First-principles data

Task: estimate the DFT (LDA) result for CrN6Ti4W [C2/m, #12] (remark: doubtful: it includes the strain energy of another functional's geometry).
Answer: energy relative to the composition-weighted average of Ti2CrN3 and Ti2WN3 in their Immm forms 3.054 meV/atom